Relaxed structures from a DFT study of In on Hf's site near the interface of amorphous HfO2 on amorphous InGaZn4O7

They can include metastable forms and reference structures, such as a clean host or a free molecule. Learned potentials proposed many of the starting structures, and made any amorphous part.

A periodic cell (Ga11Hf39In12O157Zn44, net moment 1 μB), relaxed in HSE06:
263
Lattice="11 0 0 0 11 0 0 0 26.5684" pbc="T T T"
O 4.422 8.524 0.155
In 2.079 2.604 0.518
O 2.948 6.393 0.533
O 0.103 7.2 0.58
O 6.79 8.914 0.941
O 9.715 9.48 0.906
Zn 7.352 7.005 1.096
Zn 0.159 10.817 1.096
O 1.899 9.961 1.219
O 1.323 4.36 1.301
O 6.097 5.499 1.282
Zn 2.775 8.289 1.317
Zn 6.069 1.536 1.511
O 5.117 10.843 1.577
In 8.013 10.379 1.704
Zn 4.377 6.046 1.938
O 10.683 1.285 2.243
O 5.376 3.127 2.247
Zn 10.172 7.826 2.199
Zn 3.279 10.979 2.159
O 2.634 1.817 2.381
Zn 5.487 9.019 2.525
O 7.748 1.216 2.598
Zn 6.873 4.285 2.634
O 8.449 7.111 2.725
O 8.823 3.965 2.752
O 4.089 7.769 2.846
Ga 9.239 2.218 2.941
Zn 1.438 5.049 3.067
O 3.455 5.322 3.532
Zn 0.997 1.816 3.574
In 3.781 3.153 3.603
O 6.98 9.77 3.615
O 0.128 6.399 3.655
O 10.227 9.085 3.938
O 3.927 10.587 4.029
In 8.995 5.621 4.102
O 1.725 3.463 4.336
Zn 5.768 0.139 4.364
O 6.988 4.857 4.541
Ga 3.529 6.956 4.603
O 2.142 8.326 4.577
Zn 8.233 8.709 4.611
O 9.917 1.846 4.671
Zn 10.184 10.908 4.703
Ga 0.381 7.858 4.769
O 5.05 2.091 4.935
O 1.251 0.268 5.055
Ga 2.695 9.993 5.178
Zn 6.391 3.352 5.521
O 4.997 7.373 5.644
O 8.241 7.114 5.676
Zn 1.042 4.639 5.799
O 10.021 4.932 5.848
Zn 6.461 6.135 6.007
O 2.393 6.051 6.145
O 8.852 10.331 6.062
Zn 9.566 3.048 6.177
O 5.973 10.838 6.36
Ga 1.169 1.346 6.582
O 0.074 7.887 6.578
Zn 4.659 1.331 6.693
O 7.74 2.401 6.763
Zn 5.281 8.929 6.79
Ga 7.664 0.472 6.906
O 0.52 3.014 6.912
O 5.37 4.52 6.888
O 3.253 9.45 6.888
O 2.846 1.087 7.316
In 9.45 6.522 7.315
Zn 10.19 9.554 7.341
Zn 3.7 5.319 7.443
Zn 1.989 7.685 7.529
O 0.047 0.334 7.652
O 7.66 5.485 8.028
In 6.569 3.665 8.441
O 6.255 8.318 8.384
O 5.211 2.028 8.464
Ga 2.67 10.469 8.46
O 7.675 0.24 8.717
Zn 0.665 3.907 8.696
O 10.707 5.593 8.722
O 3.456 6.894 8.743
O 9.346 8.399 8.719
O 1.407 9.144 8.813
O 2.624 4.169 8.899
Zn 3.324 2.372 9.189
Ga 0.25 0.946 9.388
Zn 5.747 0.526 9.554
In 6.763 6.488 9.596
Zn 4.567 8.309 9.636
O 4.183 10.25 9.609
O 2.056 0.823 9.765
O 10.69 2.614 9.781
In 7.673 9.355 9.806
O 5.364 4.942 10.052
In 10.866 8.961 10.231
Zn 8.271 1.356 10.425
O 7.366 3.128 10.412
In 3.314 5.566 10.407
O 10.114 10.926 10.359
Ga 10.3 5.943 10.45
O 8.461 6.125 10.872
O 6.224 8.043 10.892
O 4.064 2.145 11.042
O 0.507 7.186 11.044
O 6.905 0.031 11.071
Zn 5.575 3.387 11.38
In 3.37 0.046 11.534
O 8.971 8.908 11.474
Zn 8.463 4.278 11.614
O 3.745 7.333 11.571
Zn 10.775 2.637 11.737
O 10.488 4.581 11.694
O 1.617 9.942 11.95
O 2.444 4.747 12.142
Zn 2.031 8.069 12.089
Zn 9.481 10.646 12.243
O 9.101 1.619 12.3
Zn 2.763 2.744 12.395
Zn 8.315 7.414 12.512
Ga 5.19 8.022 12.558
O 4.776 9.82 12.596
O 1.053 1.911 12.943
Zn 6.438 10.832 12.94
Zn 0.61 5.487 13.055
O 5.184 4.029 13.214
O 6.551 7.052 13.395
O 3.77 0.985 13.469
O 8.218 4.122 13.54
O 1.469 7.167 13.702
Zn 1.079 10.898 13.689
O 6.577 1.639 13.819
Zn 3.515 5.012 13.799
Ga 8.301 2.298 13.874
O 9.558 6.691 13.879
O 10.228 9.989 13.889
Zn 6.54 5.125 13.963
Zn 10.776 8.13 14.313
O 7.225 9.618 14.288
O 2.967 3.189 14.414
O 10.953 4.31 14.605
O 4.533 8.171 14.63
Zn 4.101 10.284 14.574
Hf 4.837 2.246 14.705
O 2.229 9.744 14.89
Hf 1.123 2.709 14.98
O 9.324 1.56 15.207
Hf 9.293 5.269 15.332
Hf 2.595 7.722 15.389
Hf 8.793 10.348 15.411
O 0.984 0.86 15.546
O 3.101 5.769 15.521
Hf 6.559 7.888 15.5
O 7.296 5.939 15.599
O 4.793 0.709 16.038
O 5.096 3.782 16.107
O 0.66 7.905 16.115
O 8.151 3.786 16.216
O 8.489 8.386 16.16
O 7.568 0.466 16.595
O 10.316 9.991 16.633
O 1.817 3.337 16.77
Hf 1.365 10.287 16.84
O 5.446 6.607 17.014
O 5.878 9.145 16.967
O 9.82 6.037 17.111
O 2.953 8.758 17.148
Hf 8.729 2.118 17.249
Hf 3.402 4.61 17.205
Hf 6.617 4.773 17.403
Hf 10.157 8.043 17.491
Hf 5.863 0.112 17.679
O 10.23 3.501 17.943
O 1.957 0.737 18.022
Hf 4.53 7.964 18.151
O 10.137 1.029 18.297
O 7.297 2.962 18.404
O 3.012 6.251 18.38
Hf 0.905 2.32 18.494
O 4.946 4.337 18.573
O 0.514 9.31 18.584
O 7.741 5.915 18.802
O 8.837 8.716 18.998
O 4.754 9.906 18.955
O 7.509 0.4 19.078
O 2.439 3.769 19.079
O 5.073 1.515 19.203
Hf 9.663 5.112 19.155
O 0.224 6.791 19.303
Hf 9.337 10.709 19.652
O 5.652 7.461 19.826
Hf 4.18 3.221 20.121
Hf 1.85 5.636 20.052
Hf 7.703 7.609 20.25
O 0.675 1.802 20.425
Hf 7.281 2.097 20.401
O 8.762 3.694 20.435
O 0.191 4.4 20.357
Hf 1.122 8.811 20.372
Hf 4.403 -0.001 20.56
O 2.446 10.308 20.642
O 2.711 7.515 20.767
O 9.049 1.248 20.941
O 9.056 6.386 21.006
O 10.895 10.317 21.036
O 3.383 1.652 21.241
O 5.884 3.459 21.154
O 3.293 4.774 21.311
O 6.213 0.544 21.442
O 8.374 9.583 21.374
Hf 10.267 2.873 21.521
Hf 4.704 7.404 21.668
O 4.817 9.457 21.839
Hf 1.611 0.738 21.931
O 0.057 8.07 22.114
O 6.777 7.924 22.156
O 1.194 5.892 22.319
O 1.249 2.873 22.621
O 5.63 5.884 22.608
Hf 10.075 6.216 22.722
Hf 6.661 9.999 22.659
O 7.621 2.522 22.847
Hf 9.963 9.871 22.865
O 10.734 0.901 22.989
Hf 6.23 4.028 23.095
O 10.154 4.215 23.117
O 1.656 9.807 23.131
Hf 2.399 4.368 23.169
O 3.687 7.61 23.388
O 4.203 3.431 23.484
Hf 1.672 7.714 23.451
O 7.912 5.244 23.71
O 9.004 7.897 23.66
O 8.291 10.72 23.763
O 2.526 1.055 23.88
Hf 7.058 7.033 24.115
O 5.793 0.43 24.19
In 0.202 2.202 24.538
O 6.077 8.813 24.532
Hf 7.66 1.469 24.615
O 2.479 5.856 24.64
O 0.079 6.747 24.585
Hf 4.289 1.732 24.657
O 10.746 9.688 24.825
Zn 9.073 4.263 24.868
O 6.274 3.021 25.019
Hf 1.919 10.428 25.116
O 1.401 3.722 25.24
O 5.569 5.966 25.228
O 9.284 2.384 25.306
O 2.168 8.423 25.31
Hf 3.97 7.146 25.39
Hf 9.918 8.089 25.728
O 3.784 10.985 25.76
O 8.173 7.121 25.906
Hf 5.6 10.062 26.131
O 0.976 0.998 26.154
O 3.998 2.814 26.312
Hf 1.124 5.617 26.265
Zn 5.47 4.261 26.396
O 10.066 4.928 26.357
O 7.1 0.549 26.5

A periodic cell (Ga11Hf39In12O157Zn44, net moment 1 μB), relaxed in HSE06:
263
Lattice="11 0 0 0 11 0 0 0 26.5684" pbc="T T T"
O 4.416 8.533 0.134
In 2.416 2.586 0.525
O 2.921 6.418 0.63
O 10.924 7.103 0.596
O 6.785 8.973 0.925
O 9.695 9.517 0.888
Zn 7.337 7.079 1.124
Zn 0.206 10.827 1.083
O 1.444 4.288 1.25
O 6.149 5.514 1.296
Zn 5.819 1.694 1.394
Zn 2.851 8.287 1.449
O 1.848 9.864 1.498
O 5.085 10.893 1.532
In 7.982 10.529 1.606
Zn 4.418 5.995 1.985
Zn 10.131 7.952 2.21
Zn 3.271 10.938 2.233
O 10.568 1.117 2.386
O 7.635 1.39 2.429
O 2.666 1.805 2.418
O 5.316 3.225 2.439
Zn 5.545 9.08 2.532
O 8.863 4.028 2.696
Zn 6.887 4.295 2.677
O 8.428 7.178 2.766
Ga 9.165 2.252 2.943
O 4.213 7.759 2.88
Zn 1.459 5.053 3.021
Zn 0.976 1.822 3.519
O 3.428 5.357 3.575
O 7.037 9.89 3.582
In 3.739 3.177 3.734
O 0.151 6.385 3.651
O 10.257 9.085 3.936
In 9.021 5.655 4.099
O 3.974 10.573 4.063
O 1.678 3.465 4.322
Zn 5.796 0.199 4.377
Zn 8.237 8.718 4.538
O 7.049 4.857 4.586
Ga 3.561 6.974 4.626
O 2.176 8.331 4.569
Zn 10.171 10.96 4.595
O 9.799 1.9 4.682
Ga 0.413 7.857 4.754
O 1.256 0.299 5.038
O 5.038 2.086 5.006
Ga 2.696 10.011 5.181
Zn 6.384 3.361 5.531
O 8.255 7.16 5.669
O 5.014 7.364 5.692
Zn 1.025 4.669 5.792
O 10.021 4.968 5.862
O 8.875 10.384 6.025
Zn 6.5 6.143 6.05
Zn 9.542 3.091 6.19
O 2.386 6.059 6.167
O 5.993 10.842 6.376
Ga 1.162 1.358 6.576
O 0.095 7.909 6.566
Zn 4.664 1.308 6.743
O 7.725 2.428 6.806
Zn 5.293 8.948 6.791
Ga 7.686 0.491 6.903
O 0.51 3.025 6.905
O 5.353 4.514 6.896
O 3.251 9.467 6.892
O 2.835 1.101 7.329
In 9.451 6.56 7.31
Zn 10.178 9.575 7.282
Zn 3.698 5.33 7.453
Zn 1.995 7.693 7.529
O 0.073 0.326 7.658
O 7.633 5.521 8.001
In 6.564 3.671 8.438
O 6.252 8.338 8.397
O 5.199 2.038 8.497
Ga 2.661 10.482 8.464
O 7.686 0.253 8.717
Zn 0.651 3.92 8.687
O 10.688 5.605 8.724
O 3.462 6.9 8.749
O 9.343 8.423 8.685
O 1.435 9.133 8.841
O 2.607 4.181 8.918
Zn 3.311 2.386 9.202
Ga 0.249 0.955 9.388
Zn 5.744 0.528 9.558
In 6.742 6.5 9.593
Zn 4.55 8.325 9.638
O 4.177 10.266 9.615
O 2.052 0.833 9.78
O 10.681 2.622 9.778
In 7.665 9.364 9.794
O 5.352 4.956 10.063
In 10.847 8.957 10.192
Zn 8.262 1.372 10.406
O 7.355 3.144 10.411
In 3.302 5.579 10.418
O 10.12 10.924 10.35
Ga 10.289 5.952 10.453
O 8.446 6.135 10.863
O 6.214 8.053 10.899
O 6.901 0.038 11.065
O 4.044 2.168 11.061
O 0.488 7.201 11.051
Zn 5.559 3.402 11.382
In 3.353 0.068 11.537
O 8.958 8.909 11.456
Zn 8.454 4.291 11.605
O 3.721 7.356 11.564
Zn 10.769 2.648 11.733
O 10.48 4.593 11.697
O 1.614 9.971 11.987
Zn 2.011 8.095 12.085
O 2.438 4.774 12.17
Zn 9.483 10.653 12.214
O 9.09 1.629 12.276
Zn 2.749 2.767 12.411
Zn 8.285 7.423 12.5
Ga 5.169 8.036 12.546
O 4.75 9.832 12.604
Zn 6.412 10.844 12.923
O 1.035 1.941 12.965
Zn 0.618 5.494 13.049
O 5.166 4.039 13.225
O 6.518 7.051 13.392
O 3.747 1.001 13.48
O 8.21 4.135 13.533
O 1.452 7.189 13.705
Zn 1.068 10.925 13.706
O 6.558 1.649 13.804
Ga 8.28 2.308 13.841
Zn 3.507 5.03 13.84
O 9.525 6.703 13.879
O 10.211 10.004 13.87
Zn 6.532 5.126 13.961
Zn 10.753 8.144 14.272
O 7.179 9.611 14.263
O 2.956 3.204 14.431
O 10.949 4.336 14.613
O 4.497 8.172 14.635
Zn 4.084 10.302 14.581
Hf 4.823 2.252 14.711
O 2.216 9.781 14.937
Hf 1.115 2.736 14.998
O 9.298 1.557 15.169
Hf 9.283 5.279 15.333
Hf 2.562 7.749 15.399
Hf 8.746 10.367 15.355
Hf 6.513 7.878 15.481
O 0.948 0.888 15.568
O 3.06 5.793 15.562
O 7.279 5.943 15.603
O 4.783 0.709 16.039
O 5.076 3.79 16.11
O 0.616 7.957 16.099
O 8.453 8.396 16.114
O 8.143 3.789 16.2
O 7.54 0.471 16.557
O 10.242 10.037 16.615
O 1.819 3.361 16.793
Hf 1.305 10.308 16.859
O 5.406 6.575 17.017
O 5.846 9.124 16.953
O 9.815 6.055 17.124
Hf 8.732 2.104 17.207
Hf 3.405 4.638 17.245
O 2.894 8.731 17.199
Hf 6.609 4.744 17.396
Hf 10.068 8.075 17.417
Hf 5.861 0.084 17.672
O 10.226 3.511 17.881
O 1.92 0.747 18.036
Hf 4.506 7.935 18.162
O 10.129 1.058 18.304
O 7.278 2.898 18.359
Hf 0.894 2.359 18.496
O 3.032 6.247 18.481
O 4.955 4.306 18.582
O 0.356 9.345 18.595
O 7.723 5.857 18.803
O 7.511 0.315 19.035
O 8.768 8.645 18.95
O 4.769 9.866 18.966
O 2.467 3.752 19.106
O 5.083 1.47 19.207
Hf 9.659 5.075 19.159
O 0.308 6.802 19.409
Hf 9.362 10.62 19.576
O 5.617 7.413 19.845
Hf 4.206 3.175 20.121
Hf 1.849 5.563 20.147
Hf 7.682 7.563 20.25
Hf 7.28 2.012 20.344
O 0.195 4.319 20.293
Hf 1.049 8.676 20.339
O 0.694 1.788 20.437
O 8.772 3.606 20.373
O 2.439 10.197 20.584
Hf 4.383 10.948 20.562
O 9.043 1.133 20.891
O 2.653 7.458 20.938
O 9.048 6.34 20.994
O 10.897 10.263 20.999
O 5.936 3.414 21.108
O 3.334 1.613 21.203
O 8.384 9.52 21.323
O 6.202 0.502 21.411
O 3.344 4.708 21.372
Hf 10.217 2.722 21.494
Hf 4.715 7.376 21.708
Hf 1.573 0.588 21.828
O 4.785 9.422 21.88
O 10.99 7.99 22.066
O 6.769 7.922 22.152
O 1.17 5.784 22.389
O 5.757 5.864 22.624
Hf 6.694 9.978 22.625
O 1.056 3.079 22.745
O 7.754 2.501 22.756
Hf 9.995 6.259 22.778
Hf 9.986 9.878 22.855
O 10.791 0.909 22.976
Hf 6.398 4.017 23.018
O 10.08 4.151 23.015
O 1.505 9.677 23.04
Hf 2.522 4.324 23.25
O 3.695 7.415 23.437
Hf 1.67 7.624 23.374
O 4.471 3.41 23.507
O 8.181 5.375 23.634
O 2.536 0.839 23.663
O 8.976 8 23.691
O 8.297 10.744 23.67
Hf 7.043 7.062 24.144
O 5.736 0.589 24.169
O 6.172 8.909 24.498
Hf 7.69 1.44 24.601
Hf 4.102 1.712 24.607
O 0.062 6.862 24.57
In 0.297 2.319 24.681
O 2.39 5.723 24.748
O 10.721 9.762 24.853
O 2.332 3.068 25.035
O 6.884 3.414 25.047
Hf 1.829 10.389 24.993
Zn 8.94 4.109 25.053
O 2.169 8.413 25.242
O 9.355 2.142 25.303
O 5.573 6.06 25.251
Hf 3.879 7.103 25.487
O 10.784 4.304 25.61
Hf 9.866 8.142 25.723
O 3.686 10.957 25.722
O 8.169 7.078 25.919
Hf 5.545 10.11 26.105
O 1.081 0.964 26.202
Zn 5.71 4.323 26.328
Hf 1.009 5.636 26.33
O 7.11 0.5 26.397
O 4.53 2.606 26.444

A periodic cell (Ga11Hf39In12O157Zn44, charge -1), relaxed in HSE06:
263
Lattice="11 0 0 0 11 0 0 0 26.5684" pbc="T T T"
O 4.379 8.541 0.136
In 2.371 2.563 0.517
O 2.913 6.419 0.628
O 10.908 7.087 0.595
O 6.756 8.976 0.936
O 9.677 9.513 0.894
Zn 7.316 7.085 1.136
Zn 0.196 10.812 1.076
O 1.445 4.286 1.259
O 6.142 5.506 1.307
Zn 5.805 1.694 1.372
Zn 2.83 8.288 1.44
O 1.813 9.85 1.585
In 7.962 10.53 1.601
O 5.072 10.892 1.563
Zn 4.403 5.998 1.973
Zn 10.127 7.952 2.199
Zn 3.257 10.936 2.248
O 10.566 1.117 2.38
O 2.648 1.801 2.423
O 7.63 1.378 2.458
O 5.334 3.205 2.464
Zn 5.522 9.087 2.539
O 8.867 4.02 2.708
Zn 6.891 4.289 2.678
O 8.423 7.179 2.781
Ga 9.165 2.242 2.945
O 4.202 7.754 2.886
Zn 1.459 5.046 3.023
Zn 0.967 1.817 3.526
O 3.428 5.35 3.577
O 7.03 9.879 3.589
In 3.734 3.167 3.724
O 0.151 6.374 3.664
O 10.253 9.074 3.938
In 9.028 5.645 4.103
O 3.975 10.572 4.082
O 1.678 3.459 4.331
Zn 5.801 0.206 4.369
Zn 8.229 8.679 4.499
O 7.054 4.853 4.593
Ga 3.566 6.97 4.621
O 2.176 8.322 4.589
Zn 10.165 10.948 4.597
O 9.814 1.895 4.684
Ga 0.411 7.853 4.756
O 1.252 0.287 5.049
O 5.032 2.083 5.013
Ga 2.694 10.004 5.19
Zn 6.379 3.357 5.527
O 8.258 7.153 5.675
O 5.015 7.357 5.697
Zn 1.028 4.663 5.796
O 10.024 4.96 5.87
O 8.883 10.389 6.037
Zn 6.504 6.138 6.052
Zn 9.545 3.082 6.191
O 2.387 6.051 6.176
O 5.997 10.838 6.378
Ga 1.162 1.349 6.582
O 0.095 7.905 6.57
Zn 4.666 1.296 6.745
O 7.727 2.424 6.807
Zn 5.3 8.945 6.791
Ga 7.688 0.486 6.908
O 0.511 3.017 6.911
O 5.36 4.513 6.9
O 3.256 9.461 6.901
O 2.837 1.095 7.336
In 9.456 6.556 7.313
Zn 10.178 9.571 7.289
Zn 3.704 5.327 7.454
Zn 2 7.69 7.529
O 0.081 0.318 7.671
O 7.641 5.516 8.007
In 6.573 3.665 8.438
O 6.259 8.334 8.399
O 5.207 2.031 8.497
Ga 2.666 10.476 8.472
O 7.689 0.248 8.722
Zn 0.659 3.915 8.69
O 10.695 5.599 8.723
O 9.351 8.419 8.697
O 3.47 6.897 8.754
O 1.441 9.127 8.847
O 2.615 4.175 8.917
Zn 3.319 2.38 9.202
Ga 0.256 0.952 9.398
Zn 5.752 0.527 9.568
In 6.75 6.497 9.596
Zn 4.56 8.322 9.649
O 4.185 10.262 9.619
O 2.059 0.83 9.787
O 10.685 2.619 9.781
In 7.673 9.36 9.803
O 5.361 4.95 10.059
In 10.859 8.961 10.208
Zn 8.274 1.365 10.416
O 7.365 3.137 10.408
In 3.312 5.575 10.417
O 10.122 10.927 10.363
Ga 10.296 5.949 10.452
O 8.454 6.132 10.864
O 6.224 8.049 10.904
O 0.498 7.194 11.047
O 6.912 0.035 11.074
O 4.058 2.161 11.058
Zn 5.572 3.397 11.382
In 3.364 0.059 11.544
O 8.97 8.907 11.464
Zn 8.458 4.288 11.609
O 3.739 7.351 11.571
Zn 10.768 2.645 11.738
O 10.484 4.589 11.694
O 1.618 9.957 11.97
Zn 2.023 8.085 12.087
O 2.438 4.766 12.153
Zn 9.483 10.649 12.235
O 9.095 1.624 12.29
Zn 2.752 2.76 12.399
Zn 8.304 7.419 12.51
Ga 5.183 8.033 12.566
O 4.773 9.832 12.598
O 1.044 1.926 12.948
Zn 6.432 10.841 12.94
Zn 0.607 5.5 13.055
O 5.176 4.042 13.212
O 6.543 7.052 13.397
O 3.753 0.99 13.478
O 8.211 4.129 13.529
O 1.465 7.182 13.701
Zn 1.076 10.911 13.702
O 6.565 1.651 13.807
Zn 3.512 5.023 13.816
Ga 8.291 2.305 13.863
O 9.554 6.692 13.872
O 10.225 9.993 13.88
Zn 6.536 5.125 13.97
Zn 10.769 8.136 14.307
O 7.215 9.616 14.275
O 2.96 3.197 14.408
O 10.949 4.319 14.6
O 4.525 8.178 14.623
Zn 4.099 10.297 14.585
Hf 4.828 2.252 14.71
O 2.227 9.764 14.912
Hf 1.121 2.724 14.987
O 9.314 1.551 15.183
Hf 9.292 5.273 15.336
Hf 2.586 7.741 15.395
Hf 8.781 10.352 15.394
O 3.083 5.787 15.531
Hf 6.547 7.885 15.501
O 0.971 0.874 15.552
O 7.296 5.943 15.602
O 4.795 0.71 16.035
O 5.079 3.791 16.089
O 0.651 7.913 16.109
O 8.484 8.386 16.14
O 8.146 3.782 16.188
O 7.561 0.462 16.578
O 10.3 10 16.621
O 1.825 3.362 16.766
Hf 1.35 10.304 16.86
O 5.422 6.598 17.003
O 5.872 9.135 16.965
O 9.829 6.046 17.11
Hf 8.728 2.113 17.228
Hf 3.405 4.641 17.224
O 2.939 8.755 17.166
Hf 6.622 4.758 17.401
Hf 10.137 8.053 17.474
Hf 5.866 0.106 17.687
O 10.228 3.51 17.884
O 1.946 0.762 18.017
Hf 4.524 7.949 18.163
O 10.131 1.041 18.286
O 7.279 2.926 18.366
O 3.027 6.266 18.433
Hf 0.895 2.357 18.487
O 4.953 4.329 18.554
O 0.461 9.329 18.591
O 7.731 5.88 18.77
O 8.814 8.683 18.97
O 4.764 9.886 18.962
O 7.51 0.364 19.06
O 2.459 3.775 19.077
Hf 9.654 5.1 19.149
O 5.076 1.487 19.185
O 0.253 6.803 19.344
Hf 9.347 10.675 19.619
O 5.632 7.437 19.848
Hf 4.205 3.2 20.104
Hf 1.846 5.596 20.113
O 0.203 4.355 20.292
Hf 7.69 7.624 20.277
O 0.672 1.793 20.398
Hf 7.288 2.054 20.393
O 8.782 3.636 20.362
Hf 1.065 8.737 20.379
O 2.427 10.251 20.61
Hf 4.372 10.975 20.561
O 9.055 1.187 20.927
O 2.659 7.483 20.872
O 9.006 6.345 20.995
O 10.874 10.286 21.02
O 5.927 3.47 21.086
O 3.348 1.648 21.166
O 3.35 4.75 21.322
O 8.351 9.535 21.324
O 6.186 0.522 21.419
Hf 10.256 2.825 21.511
Hf 4.692 7.392 21.706
Hf 1.568 0.683 21.857
O 4.771 9.438 21.868
O 10.969 7.961 22.06
O 6.751 7.937 22.17
O 1.199 5.783 22.358
O 1.268 2.89 22.637
O 5.688 5.893 22.647
Hf 6.656 9.999 22.649
O 7.66 2.494 22.739
Hf 9.964 6.172 22.766
Hf 9.976 9.866 22.875
O 10.801 0.904 23.023
Hf 6.353 4.038 23.031
O 10.077 4.179 22.977
O 1.458 9.664 23.033
Hf 2.513 4.296 23.192
O 4.415 3.397 23.447
O 3.647 7.467 23.426
Hf 1.615 7.605 23.389
O 2.627 0.767 23.652
O 8.057 5.376 23.706
O 8.951 7.996 23.705
O 8.28 10.75 23.677
O 5.71 0.537 24.179
Hf 7.014 7.081 24.159
O 6.109 8.914 24.514
Hf 7.645 1.467 24.588
Hf 4.119 1.738 24.624
In 0.306 2.318 24.634
O 0.022 6.815 24.569
O 2.387 5.716 24.739
Zn 9.083 4.116 24.82
O 10.703 9.75 24.863
O 2.333 3.032 25.026
O 6.674 3.305 24.998
Hf 1.827 10.389 24.972
O 9.319 2.2 25.243
O 5.542 6.066 25.275
O 2.119 8.411 25.262
Hf 3.856 7.114 25.465
O 10.865 4.255 25.594
Hf 9.849 8.125 25.715
O 3.659 10.983 25.775
O 8.134 7.117 25.94
Hf 5.511 10.119 26.111
O 1.047 0.943 26.187
Zn 5.686 4.328 26.329
Hf 1.022 5.631 26.325
O 7.073 0.527 26.416
O 4.483 2.612 26.489
